First-principles data

When Ga4 Ir3 Ni1 Sr2 (P-4m2) is calculated with r²SCAN, the Re ε_r at 633 nm wavelength is -6.4 and the optical dielectric constant (imaginary part, 633 nm) is 21.

We ran r²SCAN on MgAl (P4/mmm) and found that its Re ε_r at 633 nm wavelength is -35 and its optical dielectric constant (imaginary part, 633 nm) is 42.

When La2 Si1 Zn2 (C2/m) is calculated with r²SCAN, the Re ε_r at 633 nm wavelength is 1.9 and the optical dielectric constant (imaginary part, 633 nm) is 19.

When Cu3 La1 Pt2 (Cmmm) is calculated with r²SCAN, the Re ε_r at 633 nm wavelength is -4.2 and the optical dielectric constant (imaginary part, 633 nm) is 26.

We ran r²SCAN+rVV10 on rock-salt LaSe (Fm-3m) and found that its Re ε_r at 633 nm wavelength is -1.3 and its optical dielectric constant (imaginary part, 633 nm) is 2.5.

We ran r²SCAN+rVV10 on Ca2PtGa (R3m) and found that its Re ε_r at 633 nm wavelength is -7.0 and its optical dielectric constant (imaginary part, 633 nm) is 7.0.

We ran r²SCAN on Sc12Ni6P (Im-3) and found that its Re ε_r at 633 nm wavelength is 5.3 and its optical dielectric constant (imaginary part, 633 nm) is 19.

When Fe6 Ir1 Rh1 (P4/mmm) is calculated with r²SCAN, the Re ε_r at 633 nm wavelength is -4.7 and the optical dielectric constant (imaginary part, 633 nm) is 25.

When Ge2 Hf1 Sc2 (P4/mbm) is calculated with r²SCAN, the Re ε_r at 633 nm wavelength is 8.0 and the optical dielectric constant (imaginary part, 633 nm) is 15.

We ran r²SCAN on TiV3Mo4 (P4/mmm) and found that its Re ε_r at 633 nm wavelength is -0.55 and its optical dielectric constant (imaginary part, 633 nm) is 28.

When Ca1 Cu2 Sc1 Si2 (P-3m1) is calculated with r²SCAN, the Re ε_r at 633 nm wavelength is 6.7 and the optical dielectric constant (imaginary part, 633 nm) is 22.

We ran r²SCAN on Ga1 Hf1 Sc2 (P4/mmm) and found that its Re ε_r at 633 nm wavelength is -3.0 and its optical dielectric constant (imaginary part, 633 nm) is 18.

When As1 Rh5 Sn1 (P4/mmm) is calculated with r²SCAN, the Re ε_r at 633 nm wavelength is -1.3 and the optical dielectric constant (imaginary part, 633 nm) is 28.

When Au1 Ge4 Ir3 La2 (P-4m2) is calculated with r²SCAN, the Re ε_r at 633 nm wavelength is -2.0 and the optical dielectric constant (imaginary part, 633 nm) is 11.

We ran r²SCAN on Ir2 La1 Si1 (I41/amd) and found that its Re ε_r at 633 nm wavelength is 6.3 and its optical dielectric constant (imaginary part, 633 nm) is 23.

When Ni2 P4 Sr1 (Fddd) is calculated with r²SCAN, the Re ε_r at 633 nm wavelength is 6.5 and the optical dielectric constant (imaginary part, 633 nm) is 12.

We ran r²SCAN on Zr2NbC3 (Pnma) and found that its Re ε_r at 633 nm wavelength is 9.0 and its optical dielectric constant (imaginary part, 633 nm) is 8.6.

We ran r²SCAN on Zr3Ru (Immm) and found that its Re ε_r at 633 nm wavelength is -1.1 and its optical dielectric constant (imaginary part, 633 nm) is 27.

We ran r²SCAN on Ge2 Mg1 Th1 (I4/mmm) and found that its Re ε_r at 633 nm wavelength is 8.8 and its optical dielectric constant (imaginary part, 633 nm) is 22.

When Ag1 Cu2 In3 Mg3 (P-62m) is calculated with r²SCAN, the Re ε_r at 633 nm wavelength is -19 and the optical dielectric constant (imaginary part, 633 nm) is 27.

When Ga1 Ge1 La1 Zn2 (Imm2) is calculated with r²SCAN, the Re ε_r at 633 nm wavelength is 0.73 and the optical dielectric constant (imaginary part, 633 nm) is 24.

We ran r²SCAN on Rh4 Sb2 Sr1 (P42/mnm) and found that its Re ε_r at 633 nm wavelength is -7.7 and its optical dielectric constant (imaginary part, 633 nm) is 25.

When Au5 Ca4 Y1 (P4/mmm) is calculated with r²SCAN, the Re ε_r at 633 nm wavelength is -5.6 and the optical dielectric constant (imaginary part, 633 nm) is 4.0.

When Y3ScPd2 (Immm) is calculated with r²SCAN, the Re ε_r at 633 nm wavelength is -6.3 and the optical dielectric constant (imaginary part, 633 nm) is 14.